First-principles data

compound	symmetry	system	theory	result
Ta₃Mo	Immm	neutral tantalum vacancy (V(Ta)) (site 2 of 2), 36-atom cell	HSE06	density of states within about 0.4 eV of the Fermi level 0.776 states/eV per atom
Ba2Pd6CuP	R-3m	-	r2SCAN	density of states within about 0.4 eV of the Fermi level 0.375 states/eV per atom
dinickel germanide (Ni₂Ge)	P6₃/mmc	substitutional chromium on the germanium site (Cr(Ge)), 25% Cr	r2SCAN+rVV10	density of states within about 0.4 eV of the Fermi level 0.672 states/eV per atom; spin polarisation near the Fermi level 5.84 %; net spin moment of the cell 4.009 μB; largest spin moment on one atom 2.998 μB
Rh₂CoAl₄	P4/mmm	neutral rhodium on the cobalt site (Rh(Co)), 28-atom cell	HSE06	density of states within about 0.4 eV of the Fermi level 0.290 states/eV per atom
Y₉Al₃N₂	P-3m1	neutral aluminum on the nitrogen site (Al(N)), 28-atom cell	PBEsol	density of states within about 0.4 eV of the Fermi level 0.682 states/eV per atom
ordered Hf₀.₅Zr₀.₅N	P-6m2	substitutional carbon on the nitrogen site (C(N)), 12.5% C	PBEsol	density of states within about 0.4 eV of the Fermi level 0.246 states/eV per atom
PuPd₂Si₂	Fmmm	neutral silicon vacancy (V(Si)), 30-atom cell	PBEsol	density of states within about 0.4 eV of the Fermi level 1.723 states/eV per atom; spin polarisation near the Fermi level 2.36 %; net spin moment of the cell 0.359 μB; largest spin moment on one atom 4.876 μB
La2Ir4ZnGe3	P-4m2	neutral Ge-on-Ir antisite (site 1 of 3), 30-atom cell	HSE06	density of states within about 0.4 eV of the Fermi level 0.454 states/eV per atom
Sc₄HfN₄	I4/m	-	r2SCAN	density of states within about 0.4 eV of the Fermi level 0.322 states/eV per atom
Au₅GaSn₄	P1	substitutional arsenic on the tin site (As(Sn)) (site 2 of 4), 1 in 12	HSE06	density of states within about 0.4 eV of the Fermi level 0.342 states/eV per atom
Sr2Bi3	C2/m	Ag substituting for Bi (9-fold site), 1 in 15	HSE06	density of states within about 0.4 eV of the Fermi level 0.216 states/eV per atom
La₄NP₂Bi	Cmcm	neutral lanthanum vacancy (V(La)) (next to 2 N), 32-atom cell	mBEEF	density of states within about 0.4 eV of the Fermi level 0.177 states/eV per atom